* HfZrO4 (space group Pc), La_Zr–Ti_Hf pair, polar orthorhombic phase, Hf and Zr in alternate (001) planes, charge -1, atom: Ti with 7 O at 1.85 to 2.42 Å, part of the defect: HSE06 ΔSCF on r²SCAN geometries (remark: such values missed their lab check, which had only other elements) core-level Ti 2p binding-energy shift (relative to Ti on Hf's site at charge 0) -0.36 eV
* TiN(001)/a-Ta2O5/TiN(001) (+5.2 O/nm²), Ti atom (bonded to 3 O at 1.82 to 2.17 Å and 2 N at 2.09 to 2.21 Å; bonded to the added O; 1.0 Å outside the electrode's outer plane) at interstitial O (1.8 Å into the amorphous Ta2O5 from the electrode's outer plane) in a stack: PBEsol ΔSCF on r²SCAN geometries (remark: atoms' shifts narrowly missed their lab check; one small model of the interface; includes a wider rearrangement of the stack) core-level Ti 2p binding-energy shift (relative to the same atom without the defect) 0.26 eV, initial-state part of the Ti 2p shift (relative to the same atom without the defect) 0.59 eV, final-state (screening) part of the Ti 2p shift (relative to the same atom without the defect) -0.33 eV
* w-AlN, Ti_Al–Zr_Al pair, charge -2, atom: Ti with 4 N at 2.05 to 2.10 Å and 1 Zr at 2.60 Å, part of the defect: HSE06 ΔSCF on r²SCAN geometries (remark: such values missed their lab check, which had only other elements) core-level Ti 2p binding-energy shift (relative to Ti on Al's site at charge +1) -5.95 eV
* amorphous ZrO2 between TiN(001) electrodes with 5.2 more O per nm², Ti atom (bonded to 5 N at 2.00 to 2.16 Å and 1 F at 2.10 Å; bonded to the added F; in the electrode's outer plane) at F on O's site (1.9 Å into the amorphous ZrO2 from the electrode's outer plane) in a stack: LAK ΔSCF on r²SCAN geometries (remark: atoms' shifts narrowly missed their lab check; one small model of the interface) core-level Ti 2p binding-energy shift (relative to the same atom without the defect) -0.42 eV
* 4H-SiC, Ti_Si–F_i pair, 4H polytype, charge -1, on the Si site with 4 C at 1.89 to 1.90 Å, atom: Ti with 1 F at 1.92 Å and 4 C at 2.02 to 2.06 Å, part of the defect: HSE06 ΔSCF on r²SCAN geometries (remark: such values missed their lab check, which had only other elements) core-level Ti 2p binding-energy shift (relative to Ti on Si's site at charge 0) -0.40 eV
* monoclinic HfO2(010) sandwiched between TiN(001) electrodes, Ti atom (bonded to 5 N at 2.05 to 2.12 Å; 2.3 Å from the defect's centre; in the electrode's outer plane) at an O vacancy (2.2 Å into the monoclinic HfO2(010) from the electrode's outer plane) in a stack: r²SCAN ΔSCF (remark: atoms' shifts narrowly missed their lab check; one small model of the interface; the stack has a lower, rebuilt form) core-level Ti 2p binding-energy shift (relative to the same atom without the defect) -0.18 eV
* β-Si3N4, Ti_Si–V_N pair, charge +3, on the N site with 3 Si at 1.73 Å, atom: Ti with 4 N at 1.85 to 2.27 Å, part of the defect: HSE06 ΔSCF on r²SCAN geometries (remark: such values missed their lab check, which had only other elements) core-level Ti 2p binding-energy shift (relative to Ti on Si's site at charge 0) 1.98 eV
* rutile TiO2 (space group P42/mnm), Os on Ti's site, charge +4, atom: Ti with 6 O at 1.87 to 2.13 Å, 3.7 Å from the defect: PBEsol ΔSCF on r²SCAN geometries (remark: such values missed their lab check, which had only other elements) core-level Ti 2p binding-energy shift (relative to the perfect crystal) -0.11 eV
* 2H-MoS2 (space group P63/mmc), Se_S–Ti_Mo pair, 2H polytype, at the measured lattice, charge -2, atom: Ti with 5 S at 2.40 Å and 1 Se at 2.52 Å, part of the defect: PBEsol ΔSCF on r²SCAN geometries (remark: such values missed their lab check, which had only other elements) core-level Ti 2p binding-energy shift (relative to Ti on Mo's site at charge -2) -0.03 eV
* monoclinic HfO2 (space group P21/c), S on O's site next to Ti on Hf's site, charge 0, on the O site with 4 Hf at 2.14 to 2.25 Å, atom: Ti with 5 O at 1.82 to 2.48 Å and 1 S at 2.29 Å, part of the defect: r²SCAN ΔSCF (remark: such values missed their lab check, which had only other elements) core-level Ti 2p binding-energy shift (relative to Ti on Hf's site at charge 0) -0.72 eV, initial-state part of the Ti 2p shift (relative to Ti on Hf's site at charge 0) -0.80 eV, final-state (screening) part of the Ti 2p shift (relative to Ti on Hf's site at charge 0) 0.08 eV